First-principles data

[r²SCAN] AgAl, (100) thin film, t_film ≈ 9 Å, surface ∥ parent {110}_cubic, outermost Al → Ga: electron work function = 4.20 eV
[GGA-PBEsol] LaPtBN [P4/nmm, no. 129], (100) surface, 9.5 Å thick: electron work function = 3.24 eV